Simulation summary

Formula	Space group	Functional	Result
Pt3Se4Te2	C2/m	r2SCAN+D3(BJ)	ΔE_f -0.42 eV/atom
ScBiS3	P2_1/m	PBE0	Hill shear modulus 19.12 GPa; Young's modulus (Voigt–Reuss–Hill average) 48.28 GPa; Poisson's ratio from the Hill-averaged bulk and shear moduli 0.262; isotropic aggregate V_P 3.655 km/s; transverse sound velocity v_t of the polycrystalline aggregate 2.075 km/s; Debye temperature from elastic constants 231.3 K
MnMoAl	P4/nmm	HSE12	mean atomic volume 13.4 A^3/atom
KLuPo2	P6_3/mmc	SG4	computed band gap 1.06 eV